TaReS4, sheet
functional: PBEsol
EA: 4.5 eV

MoSe2, sheet, on the lattice of MoS2
functional: HSE06
EA: 3.6 eV